Computed values

[PET-OMat-S (machine-learned potential)] MoTaS2Se2 [P-6m2], I substituting for S, 1 in 8 (remark: doubtful: it includes the strain energy of another functional's geometry): energy of substitution = 0.62 eV
[PET-OMat-S (machine-learned potential)] WGeSi [I4mm, no. 107], Sb-for-Ge substitution, 1 in 9: energy of substitution = 1.46 eV
[PBE+D3] ordered Mg₀.₂₅Zn₀.₇₅O [I4̄2m, no. 121], Ga-for-Zn substitution (site 2 of 2), 1 in 12: energy of substitution = -0.11 eV
[LDA] rock-salt tin arsenide, Si-for-As substitution, 1 in 16: energy of substitution = 0.81 eV
[MACE-MPA-0 (machine-learned potential)] CoNiAl₂ [P4/mmm, no. 123], Ru-for-Co substitution, 1 in 8: energy of substitution = -0.21 eV
[SevenNet-0 (machine-learned potential)] Ge₂SbGaTe₅ [P3m1, no. 156], Pb-for-Sb substitution, 1 in 4 (remark: doubtful: it includes the strain energy of another functional's geometry): energy of substitution = -0.24 eV
[PET-OMat-S (machine-learned potential)] Ba₂SrPt₃Sb₃ [R32, no. 155], Bi-for-Sb substitution, 1 in 12: energy of substitution = 0.61 eV
[PBE+D3(BJ)] cotunnite-type calcium hydride [Pnma, no. 62], Ba-for-Ca substitution, 1 in 8 (remark: doubtful: it includes the strain energy of another functional's geometry): energy of substitution = 0.71 eV
[r2SCAN] SrCuSb [P6₃/mmc, no. 194], S-for-Sb substitution, 1 in 8 (remark: doubtful): energy of substitution = 0.07 eV
[SevenNet-l3i5 (machine-learned potential)] ordered Hf₀.₅Zr₀.₅O₂ [P4̄m2, no. 115], Sc-for-Zr substitution, 1 in 4: energy of substitution = 2.09 eV
[LDA] ilmenite-type zinc metagermanate [R3̄, no. 148], In-for-Zn substitution, 1 in 8 (remark: doubtful: it includes the strain energy of another functional's geometry): energy of substitution = 1.63 eV
[MACE-MPA-0+D3(BJ) (machine-learned potential)] MgSn2O3 [P21/m], Sb substituting for Mg, 1 in 4: energy of substitution = 2.43 eV
[LDA] layered hexagonal AlN [P63/mmc], In substituting for Al, 1 in 16 (remark: doubtful: it includes the strain energy of another functional's geometry): energy of substitution = 4.29 eV
[PBEsol] Ba5Si3 [P4/ncc], As substituting for Si (next to 1 Si), 1 in 12: energy of substitution = -1.40 eV
[SevenNet-l3i5 (machine-learned potential)] PbNbO₃ [Pm3̄m, no. 221], Ga-for-Pb substitution, 1 in 8: energy of substitution = -0.01 eV
[PBE] PtZn2 [Fm-3m], Au substituting for Pt, 1 in 8 (remark: doubtful): energy of substitution = 0.59 eV
[LDA] silicon carbide [P3m1, no. 156], Al-for-Si substitution (site 2 of 5), 1 in 20 (remark: doubtful: it includes the strain energy of another functional's geometry): energy of substitution = 1.77 eV
[PBE] NbSeTe [P6̄m2, no. 187], As-for-Se substitution (site 1 of 2), 1 in 12 (remark: doubtful: it includes the strain energy of another functional's geometry): energy of substitution = 1.33 eV
[PBEsol] K₆Si₂O₇ [P2₁/c, no. 14], F-for-O substitution (site 3 of 4), 1 in 14: energy of substitution = 1.27 eV
[SCAN] SrAl4 [I4/mmm], Zr substituting for Sr, 1 in 5 (remark: doubtful: it includes the strain energy of another functional's geometry): energy of substitution = 2.05 eV
[r2SCAN] YInScAlO₆ [R3, no. 146], Sn-for-Al substitution, 1 in 4: energy of substitution = 5.82 eV
[LDA] ordered Hg₀.₄Zn₀.₆S₀.₄Te₀.₆ [Cm, no. 8], Al-for-Zn substitution (site 1 of 3), 1 in 9 (remark: doubtful: it includes the strain energy of another functional's geometry): energy of substitution = 0.39 eV
[PBE] CsCd₄As₃ [P4/mmm, no. 123], Ba-for-Cs substitution, 1 in 4 (remark: doubtful: it includes the strain energy of another functional's geometry): energy of substitution = -0.43 eV
[PBEsol] Co₅Pd [R32, no. 155], Ni-for-Co substitution (next to 9 Co and 3 Pd), 1 in 20: energy of substitution = -0.07 eV
[PBEsol] Sn4As3 [R-3m], Sb substituting for As (site 1 of 2), 1 in 12: energy of substitution = 0.24 eV
[r2SCAN] TiZrCN [R3m, no. 160], B-for-C substitution (next to 3 Ti and 3 Zr), 1 in 8: energy of substitution = 1.14 eV
[PET-MAD-S 1.6 (machine-learned potential)] MoReS₂Te₂ [Imm2, no. 44], Cl-for-S substitution (next to 2 Mo and 1 Re), 1 in 8: energy of substitution = 0.49 eV
[PBE] HgTiN₂ [P3m1, no. 156], Si-for-N substitution (4-fold site), 1 in 18: energy of substitution = 3.49 eV
[r2SCAN] hcp Ag [P63/mmc], B substituting for Ag, 1 in 36 (remark: doubtful): energy of substitution = 2.97 eV
[LDA] FePtNi6 [P4/mmm], Ir substituting for Pt, 1 in 4 (remark: doubtful: it includes the strain energy of another functional's geometry): energy of substitution = 0.47 eV
[revTPSS] NaLiGeTeO₆ [R3, no. 146], Sn-for-Ge substitution, 1 in 4 (remark: doubtful: it includes the strain energy of another functional's geometry): energy of substitution = 0.48 eV
[PBE] CsCl-type ScCu, Ta-for-Sc substitution, 1 in 16: energy of substitution = 1.35 eV